F6 Ge1 Mn1 (R3̄) by r2SCAN+U => reaction energy for F₂ evolution 6.85 eV per molecule, weight fraction released as F₂ in the first step 31.5 %
LaAg2F9 (P4/nbm) by r²SCAN => reaction energy for F₂ evolution 1.06 eV per molecule, weight fraction released as F₂ in the first step 2.4 %
silver mercury fluoride AgHgF₄ (I4/mcm) by r²SCAN => reaction energy for F₂ evolution 3.43 eV per molecule, weight fraction released as F₂ in the first step 3.0 %
silver barium fluoride AgBaF₆ (C2/m) by r²SCAN => reaction energy for F₂ evolution 0.79 eV per molecule, weight fraction released as F₂ in the first step 5.3 %
CsAgF6 (R-3) by r2SCAN+rVV10 => reaction energy for F₂ evolution 0.77 eV per molecule, weight fraction released as F₂ in the first step 10.7 %
cesium silver fluoride Cs₂AgF₆ (I4/mmm) by r2SCAN+rVV10 => reaction energy for F₂ evolution 2.07 eV per molecule, weight fraction released as F₂ in the first step 7.8 %
strontium bismuth fluoride SrBiF₇ (P2₁) by r²SCAN => reaction energy for F₂ evolution 1.63 eV per molecule, weight fraction released as F₂ in the first step 8.8 %
cesium copper fluoride CsCuF₄ (I4/mcm) by r²SCAN => reaction energy for F₂ evolution 0.90 eV per molecule, weight fraction released as F₂ in the first step 2.3 %
Rb2AgF6 (I4/mmm) by r²SCAN => reaction energy for F₂ evolution 1.77 eV per molecule, weight fraction released as F₂ in the first step 4.8 %
AgF3 (R-3c) by r²SCAN => reaction energy for F₂ evolution 1.21 eV per molecule, weight fraction released as F₂ in the first step 5.8 %
palladium tin fluoride PdSnF₈ (Imm2) by r2SCAN+rVV10 => reaction energy for F₂ evolution 1.87 eV per molecule, weight fraction released as F₂ in the first step 5.0 %
Na2PdF4 (P21/c) by r²SCAN => reaction energy for F₂ evolution 4.56 eV per molecule, weight fraction released as F₂ in the first step 16.6 %
potassium hexafluorochromate(IV) (K₂CrF₆) (I4/mmm) by r2SCAN+rVV10 (remark: the crystal is unstable) => reaction energy for F₂ evolution 4.13 eV per molecule